Computed values

| crystal | symmetry | functional | result |
|---|---|---|---|
| SrCo2Ga9 | P6/mmm, #191 | r²SCAN | interband part of Im ε(ω) at a photon energy of 3 eV 22; interband part of Im ε(ω) at a photon energy of 5 eV 8.7 |
| Ni3Sb2 | Ibam | r²SCAN | interband part of Im ε(ω) at a photon energy of 3 eV 13; interband part of Im ε(ω) at a photon energy of 5 eV 7.0 |
| Mg4Ag4Ga3 | C2/m, #12 | r²SCAN | interband part of Im ε(ω) at a photon energy of 0.5 eV 94; interband part of Im ε(ω) at a photon energy of 0.75 eV 69; interband part of Im ε(ω) at a photon energy of 1 eV 53; interband part of Im ε(ω) at a photon energy of 1.25 eV 35; interband part of Im ε(ω) at a photon energy of 1.5 eV 27; interband part of Im ε(ω) at a photon energy of 2 eV 31 |
| SrAuGa2Al | Imm2, #44 | r²SCAN | interband part of Im ε(ω) at a photon energy of 3 eV 14; interband part of Im ε(ω) at a photon energy of 5 eV 5.2 |
| La6CSe5 | C2/m | r2SCAN+rVV10 | interband part of Im ε(ω) at a photon energy of 3 eV 2.5; interband part of Im ε(ω) at a photon energy of 5 eV 8.4 |
| MgRhGe | Pnma, #62 | r²SCAN | interband part of Im ε(ω) at a photon energy of 0.5 eV 46; interband part of Im ε(ω) at a photon energy of 0.75 eV 23; interband part of Im ε(ω) at a photon energy of 1 eV 17; interband part of Im ε(ω) at a photon energy of 1.25 eV 25; interband part of Im ε(ω) at a photon energy of 1.5 eV 30; interband part of Im ε(ω) at a photon energy of 2 eV 16 |
| SrRh2As2 | I4/mmm, #139 | r²SCAN | interband part of Im ε(ω) at a photon energy of 0.5 eV 46; interband part of Im ε(ω) at a photon energy of 0.75 eV 25; interband part of Im ε(ω) at a photon energy of 1 eV 18; interband part of Im ε(ω) at a photon energy of 1.25 eV 13; interband part of Im ε(ω) at a photon energy of 1.5 eV 12; interband part of Im ε(ω) at a photon energy of 2 eV 12 |
| Ti2Mo2Ni | I4/mmm, #139 | r²SCAN | interband part of Im ε(ω) at a photon energy of 0.5 eV 83; interband part of Im ε(ω) at a photon energy of 0.75 eV 69; interband part of Im ε(ω) at a photon energy of 1 eV 49; interband part of Im ε(ω) at a photon energy of 1.25 eV 39; interband part of Im ε(ω) at a photon energy of 1.5 eV 34; interband part of Im ε(ω) at a photon energy of 2 eV 34 |
| Hf2InC (hafnium indium carbide) | R3m, #160 | r²SCAN | interband part of Im ε(ω) at a photon energy of 3 eV 14; interband part of Im ε(ω) at a photon energy of 5 eV 9.2 |
| Y3Pd7As4 | C2/m, #12 | r²SCAN | interband part of Im ε(ω) at a photon energy of 3 eV 13; interband part of Im ε(ω) at a photon energy of 5 eV 7.2 |
| Mn2CoZnN | P4/mmm | r²SCAN | interband part of Im ε(ω) at a photon energy of 3 eV 11; interband part of Im ε(ω) at a photon energy of 5 eV 9.3 |
| Sr2MgPd2Al | Ibam, #72 | r²SCAN | interband part of Im ε(ω) at a photon energy of 0.5 eV 64; interband part of Im ε(ω) at a photon energy of 0.75 eV 36; interband part of Im ε(ω) at a photon energy of 1 eV 31; interband part of Im ε(ω) at a photon energy of 1.25 eV 27; interband part of Im ε(ω) at a photon energy of 1.5 eV 19; interband part of Im ε(ω) at a photon energy of 2 eV 9.6 |
| Ca2Rh3Al9 | Cmcm, #63 | r²SCAN | interband part of Im ε(ω) at a photon energy of 3 eV 19; interband part of Im ε(ω) at a photon energy of 5 eV 8.2 |
| ScMnRu2 | P4/mmm, #123 | r²SCAN | interband part of Im ε(ω) at a photon energy of 3 eV 17; interband part of Im ε(ω) at a photon energy of 5 eV 14 |
| TiV4Mo | F-43m, #216 | r²SCAN | interband part of Im ε(ω) at a photon energy of 0.5 eV 51; interband part of Im ε(ω) at a photon energy of 0.75 eV 57; interband part of Im ε(ω) at a photon energy of 1 eV 45; interband part of Im ε(ω) at a photon energy of 1.25 eV 42; interband part of Im ε(ω) at a photon energy of 1.5 eV 42; interband part of Im ε(ω) at a photon energy of 2 eV 45 |
| ScPd4Ga2Al | R-3m | r²SCAN | interband part of Im ε(ω) at a photon energy of 3 eV 9.7; interband part of Im ε(ω) at a photon energy of 5 eV 7.1 |
| HfZrPt | Fmmm, #69 | r²SCAN | interband part of Im ε(ω) at a photon energy of 3 eV 13; interband part of Im ε(ω) at a photon energy of 5 eV 10 |
| Cr3Mn5 | Cmmm, #65 | r²SCAN | interband part of Im ε(ω) at a photon energy of 0.5 eV 52; interband part of Im ε(ω) at a photon energy of 0.75 eV 36; interband part of Im ε(ω) at a photon energy of 1 eV 16; interband part of Im ε(ω) at a photon energy of 1.25 eV 8.8; interband part of Im ε(ω) at a photon energy of 1.5 eV 8.4; interband part of Im ε(ω) at a photon energy of 2 eV 6.8 |
| Y4AgZn3 | R-3m | r²SCAN | interband part of Im ε(ω) at a photon energy of 3 eV 11; interband part of Im ε(ω) at a photon energy of 5 eV 3.7 |
| DySb (dysprosium antimonide) | Fm-3m, #225 | r2SCAN+rVV10 | interband part of Im ε(ω) at a photon energy of 0.5 eV 3.3; interband part of Im ε(ω) at a photon energy of 0.75 eV 1.8; interband part of Im ε(ω) at a photon energy of 1 eV 12; interband part of Im ε(ω) at a photon energy of 1.25 eV 15; interband part of Im ε(ω) at a photon energy of 1.5 eV 13; interband part of Im ε(ω) at a photon energy of 2 eV 12 |
| Cu3Au2Zn6 | Imm2, #44 | r²SCAN | interband part of Im ε(ω) at a photon energy of 0.5 eV 111; interband part of Im ε(ω) at a photon energy of 0.75 eV 74; interband part of Im ε(ω) at a photon energy of 1 eV 34; interband part of Im ε(ω) at a photon energy of 1.25 eV 22; interband part of Im ε(ω) at a photon energy of 1.5 eV 17; interband part of Im ε(ω) at a photon energy of 2 eV 13 |
| Ca2PtBi | P4/mmm, #123 | r2SCAN+rVV10 | interband part of Im ε(ω) at a photon energy of 3 eV 6.1; interband part of Im ε(ω) at a photon energy of 5 eV 5.3 |
| CaPtSi | P21/c, #14 | r²SCAN | interband part of Im ε(ω) at a photon energy of 3 eV 10; interband part of Im ε(ω) at a photon energy of 5 eV 6.4 |
| Ba2Zn5Ge | Cmcm, #63 | r²SCAN | interband part of Im ε(ω) at a photon energy of 0.5 eV 79; interband part of Im ε(ω) at a photon energy of 0.75 eV 44; interband part of Im ε(ω) at a photon energy of 1 eV 38; interband part of Im ε(ω) at a photon energy of 1.25 eV 28; interband part of Im ε(ω) at a photon energy of 1.5 eV 23; interband part of Im ε(ω) at a photon energy of 2 eV 19 |
| La2Rh4Sn3Bi | P-4m2, #115 | r²SCAN | interband part of Im ε(ω) at a photon energy of 3 eV 9.3; interband part of Im ε(ω) at a photon energy of 5 eV 8.2 |
| Ag10In6Ga | P-31m, #162 | r²SCAN | interband part of Im ε(ω) at a photon energy of 3 eV 7.5; interband part of Im ε(ω) at a photon energy of 5 eV 2.4 |
| PtAu15 | P-6m2, #187 | r²SCAN | interband part of Im ε(ω) at a photon energy of 3 eV 8.0; interband part of Im ε(ω) at a photon energy of 5 eV 4.5 |
| TiTaGeC | P-6m2, #187 | r²SCAN | interband part of Im ε(ω) at a photon energy of 3 eV 15; interband part of Im ε(ω) at a photon energy of 5 eV 12 |
| Rh8Ir | I4/mmm, #139 | r²SCAN | interband part of Im ε(ω) at a photon energy of 0.5 eV 122; interband part of Im ε(ω) at a photon energy of 0.75 eV 71; interband part of Im ε(ω) at a photon energy of 1 eV 59; interband part of Im ε(ω) at a photon energy of 1.25 eV 53; interband part of Im ε(ω) at a photon energy of 1.5 eV 49; interband part of Im ε(ω) at a photon energy of 2 eV 32 |
| La4Pd2Ga5 | P2/m, #10 | r²SCAN | interband part of Im ε(ω) at a photon energy of 0.5 eV 85; interband part of Im ε(ω) at a photon energy of 0.75 eV 56; interband part of Im ε(ω) at a photon energy of 1 eV 42; interband part of Im ε(ω) at a photon energy of 1.25 eV 33; interband part of Im ε(ω) at a photon energy of 1.5 eV 25; interband part of Im ε(ω) at a photon energy of 2 eV 17 |
| BaRhIn | Pnma, #62 | r²SCAN | interband part of Im ε(ω) at a photon energy of 0.5 eV 44; interband part of Im ε(ω) at a photon energy of 0.75 eV 34; interband part of Im ε(ω) at a photon energy of 1 eV 27; interband part of Im ε(ω) at a photon energy of 1.25 eV 23; interband part of Im ε(ω) at a photon energy of 1.5 eV 26; interband part of Im ε(ω) at a photon energy of 2 eV 20 |
| Hf5Sn2 | Cmcm, #63 | r²SCAN | interband part of Im ε(ω) at a photon energy of 3 eV 12; interband part of Im ε(ω) at a photon energy of 5 eV 10 |